DFT results

We ran r2SCAN+rVV10 on monoclinic amidopyrine (C₁₃H₁₇N₃O) in Cc and found that its electron mass parallel to the c-axis is 0.86 m_e, its effective mass of electrons normal to the (100) plane is 10 m_e and its electron mass parallel to the b-axis is 22 m_e.

We ran r2SCAN+rVV10 on triclinic C₁₂H₂₀N₂O₆ in P1̄ and found that its m*h (∥ [11̄0]) is 2.2 m_e, its hole mass along an axis tilted 13° from [111] is 19 m_e and its hole mass along an axis tilted 12° from [111̄] is 33 m_e.

When tetragonal Rb₂TlRuCl₆ in I4/m is calculated with r2SCAN+rVV10, the m*_DOS (electrons) is 4.2 m_e, the 300 K effective density of conduction-band states NC is 2.1e+20 per cm³, the splitting between the lowest CB and the next like-spin CB is 1.00 eV, the effective mass of a hole (m*h) is 6.2 m_e, the hole density-of-states effective mass is 6.1 m_e and the effective density of states in the valence band at 300 K is 3.7e+20 per cm³.

When tetragonal Ca₂IrO₄ in I4₁/acd is calculated with HSE06 hybrid DFT, the calculated direct gap Eg^dir is 1.09 eV.

We ran r2SCAN meta-GGA on rhombohedral SrAgIn₂ in R3m and found that its average volume per atom is 29 Å3/atom.

We ran r2SCAN meta-GGA on tetragonal Ba₂AuAl₄Ge₃ in P4̄m2 and found that its Ge 4s orbital occupancy per atom is 1.4, its centroid of the occupied Ge 4s PDOS (EF = 0) is -8.98 eV, its Ge 4p orbital occupancy per atom is 3.2 and its centroid of the occupied Ge 4p PDOS (EF = 0) is -3.48 eV.

We ran r2SCAN meta-GGA on trigonal RbK₂GdNb₂O₈ in P3̄m1 and found that its electron effective mass is 1.10 m_e.

We ran r2SCAN meta-GGA on rhombohedral LaMoN₃ in R3c and found that its La 5d orbital occupancy per atom is 1.2, its centroid of the occupied La 5d PDOS (E_VBM = 0) is -3.02 eV, its La 4f orbital occupancy per atom is 0.2, its centroid of the occupied La 4f PDOS (E_VBM = 0) is -1.78 eV, its Mo 4d orbital occupancy per atom is 3.7 and its centroid of the occupied Mo 4d PDOS (E_VBM = 0) is -4.11 eV.

We ran r2SCAN meta-GGA on tetragonal Pt₉In₂Al in P4/mmm and found that its L* value is 85, its colour parameter a* is -5, its CIE b* is 2 and its CIELAB chroma C* is 6.

We ran r2SCAN+U shifted to the HSE06 gap on orthorhombic Fe₂OF₃ in Cmcm and found that its zero-frequency electronic refractive index is 1.84, its ε∞ is 3.40, its refractive index at a wavelength of 589 nm is 1.95, its optical birefringence (λ → ∞) is 0.218, its birefringence at 589 nm is 0.302 and its direct absorption onset at α = 1 μm⁻¹ is 2.92 eV.

When monoclinic La₃NTeSe in P2₁/m is calculated with r2SCAN+rVV10, the average Bader charge of La is 1.57 e, the average Bader charge of N is -1.67 e, the average Bader charge of Te is -1.47 e and the average Bader charge of Se is -1.55 e.

We ran r2SCAN meta-GGA on orthorhombic Ru₃PtGa₄ in Pmmm and found that its plasma energy ħω_p is 5.19 eV, its rms band velocity at the Fermi level is 6.72 ×10⁵ m/s, its figure of merit ρ0λ is 13.2 ×10⁻¹⁶ Ω m², its lowest plasma frequency ωp is 4.61 eV, its largest principal plasma frequency is 5.58 eV and its ρλ product along the best axis is 11.8 ×10⁻¹⁶ Ω m².

When TeSe in P1 is calculated with r2SCAN+rVV10, the G-modulus is 13.9 GPa, the Young's modulus is 34.7 GPa, the Poisson ratio (ν) is 0.25, the mass density is 5.69 g cm⁻³, the modulus of hydrostatic compression is 18.4 GPa and the universal anisotropy factor AU is 5.4.

We ran r2SCAN meta-GGA on orthorhombic LiNi₃Si in Cmcm and found that its average volume per atom is 10 Å3/atom.

We ran r2SCAN+rVV10 on AgGaTe2 in P-4m2 and found that its average Bader charge of Ag is 0.13 e, its average Bader charge of Ga is 0.72 e and its average Bader charge of Te is -0.42 e.

We ran r2SCAN meta-GGA on Sr3Pd8Au in R-3m and found that its unscreened Drude ħω_p is 2.67 eV, its minimum unscreened plasma energy over polarizations is 1.97 eV, its energy of the lowest-lying plasmon is 8.94 eV, its Q_LSP (−ε′/ε″) at 633 nm is 0.18, its solar absorptivity of the opaque material is 43 % and its fraction of daylight transmitted by a 10-nm-thick film is 26 %.

We ran r2SCAN meta-GGA on Sr3Zn2Al9 in Immm and found that its electric field gradient Vzz at Zn is 1.43 ×10²¹ V/m², its asymmetry parameter of the electric field gradient at Zn is 0.79, its Zn quadrupolar coupling magnitude is 4.23 MHz and its max. NQR freq. (Zn) is 1.16 MHz.

We ran r2SCAN shifted to the HSE06 gap on trigonal AgTaMoO₆ in P3̄1c and found that its zero-frequency electronic refractive index is 2.52, its ε∞ is 6.33, its refractive index at a wavelength of 589 nm is 2.88, its optical birefringence (λ → ∞) is 0.086, its birefringence at 589 nm is 0.029 and its direct absorption onset at α = 1 μm⁻¹ is 2.31 eV.

When rhombohedral Y₈GeSe₃S₃ in R3̄m is calculated with r2SCAN meta-GGA, the Y-4d N(EF) per eV per Y atom is 0.58, the Ge-4s N(EF) per eV per Ge atom is 0.002, the Ge-4p N(EF) per eV per Ge atom is 0.058, the Se-4p N(EF) per eV per Se atom is 0.061 and the S-3p N(EF) per eV per S atom is 0.047.

When orthorhombic Y₃Fe in Pnma is calculated with r2SCAN meta-GGA, the Y 4d orbital occupancy per atom is 2.1, the centroid of the occupied Y 4d PDOS (EF = 0) is -1.19 eV, the Fe 3d orbital occupancy per atom is 6.8 and the centroid of the occupied Fe 3d PDOS (EF = 0) is -2.11 eV.

We ran r2SCAN+rVV10 on C2H6Ag2N12 in C2/c and found that its compression modulus is 27 GPa.

We ran r2SCAN meta-GGA on orthorhombic Ca₃Cu₄ in Cmcm and found that its unscreened Drude ħω_p is 3.77 eV, its minimum unscreened plasma energy over polarizations is 2.82 eV, its energy of the lowest-lying plasmon is 8.88 eV, its Q_LSP (−ε′/ε″) at 633 nm is 1.2, its solar absorptivity of the opaque material is 30 % and its fraction of daylight transmitted by a 10-nm-thick film is 44 %.

When KPuO3Cl in P21/m is calculated with HSE06 hybrid DFT, the calculated direct gap Eg^dir is 2.85 eV.

When rhombohedral Li₃CoCr₃O₈ in R3̄m is calculated with r2SCAN+U, the effective mass of electrons in the (001) plane is 1.8 m_e and the electron mass parallel to the c-axis is 2.5 m_e.

When C12H16Cl2CuN4O2 in P-1 is calculated with r2SCAN+rVV10, the C 2p orbital occupancy per atom is 2.6, the centroid of the occupied C 2p PDOS (E_VBM = 0) is -5.54 eV, the O 2p orbital occupancy per atom is 4.3, the centroid of the occupied O 2p PDOS (E_VBM = 0) is -5.09 eV, the Cl 3p orbital occupancy per atom is 5.6 and the centroid of the occupied Cl 3p PDOS (E_VBM = 0) is -1.75 eV.

We ran r2SCAN shifted to the HSE06 gap on triclinic BaAl₂(P₂O₇)₂ in P1̄ and found that its direct absorption onset at α = 1 μm⁻¹ is 8.24 eV, its calculated onset–gap separation (E_onset − E_gap) is 0.76 eV, its direct absorption onset at α = 10 μm⁻¹ is 9.10 eV, its direct contribution to the absorption coefficient at 589 nm is 0.00 per μm and its ideal solar cell efficiency for a 0.5 μm thick absorber with direct absorption only is 0.0 %.

We ran r2SCAN meta-GGA on monoclinic Y₂Ta₄Ga₃N₃ in C2/c and found that its density of states at the Fermi level with spin-orbit coupling is 0.31 per eV per atom.

When cubic Fr₂NaScI₆ in Fm3̄m is calculated with r2SCAN+rVV10, the electron effective mass is 2.50 m_e.

When tetragonal V₅GaSi₂ in I4/mcm is calculated with r2SCAN meta-GGA, the net magnetization is 0.0 Bohr magnetons per atom.

We ran r2SCAN+rVV10 on monoclinic Ca₅LaTe₆ in C2/m and found that its centroid of the occupied Te 5p PDOS (EF = 0) is -3.86 eV.

We ran r2SCAN+U on monoclinic Li₄CoCr₃O₈ in P2/m and found that its separation of the two highest valence bands in the VBM spin channel is 0.06 eV.

We ran r2SCAN meta-GGA on Ru2AlGe in Fm-3m and found that its E_form is -0.5 eV atom⁻¹.